DFT results

Pb2NiNpO8 (space group Cmmm), 237Np Mössbauer spectrum
functional: DFT-r2SCAN
δ(Np) relative to NpAl2: -60 mm/s